Simulation summary

[PBEsol] NbAu3Se4 (P-43m) (remark: without LO-TO splitting): top zone-centre optical mode = 266 cm⁻¹
[PBEsol] AuV4SiC2 (P-6m2) (remark: without LO-TO splitting): top zone-centre optical mode = 721 cm⁻¹